DFT results

Ga2Al2Te3S3 in #8; vdW-DF3-opt2; formation energy: -0.6 eV/atom
macedonite (PbTiO3), +1.2% shear strain between [100] and [001]; hybrid DFT (HSE06); theoretical minimum direct energy gap: 3.881 eV
Cs2NbO3F in #107; HSEsol; theoretical minimum direct energy gap: 3.727 eV
HfSn3SSe7 in #156, +2.4% biaxial strain in the (0001) plane; r2SCAN+D3(BJ); minimum optical phonon frequency ω_min at the Γ point (imaginary modes negative): 14.93 cm^-1
palladium sulfide (Pd4S) in #114; DFT (PBEsol); theoretical electronic band gap: 0.0 eV
ScPd2Zn3 intermetallic in #191; DFT (r2SCAN); formation energy: -0.6 eV/atom
NbBTe in #166; optB86b-vdW; formation energy: -0.6 eV/atom
Sc2O2S in #164; N12; harmonic mean of the directional hole effective masses: 0.713 m₀; shear modulus (VRH average): 77.30 GPa; Hill-averaged Young's modulus: 198.0 GPa; C11: 247.2 GPa; C12: 108.4 GPa
ordered Si0.3Ge0.7 in #160, -1% biaxial strain in the (0001) plane; Tersoff (force field); minimum optical phonon frequency ω_min at the Γ point (imaginary modes negative): 65.70 cm^-1
Ta3VPt4 intermetallic in #139; DFT (r2SCAN); near-Fermi-level density of states (DOS, window half-width ≈ 0.4 eV): 0.608 states/eV per atom; highest Gamma-point phonon wavenumber of the calculated cell: 230.2 cm^-1; excess enthalpy over a mechanical mixture of P4/mmm VPt and P4/mmm TaPt: 5.926 meV atom⁻¹
VIrCo intermetallic in #194; DFT (r2SCAN) (remark: without LO-TO splitting); highest phonon wavenumber at q = 0 (without LO–TO splitting): 299 cm^-1
Ta2CoAl3 in R-3m; EAM (force field) (remark: doubtful: it relaxed to a cell whose proportions differ from the given one's by over 8%); bulk modulus: 126 GPa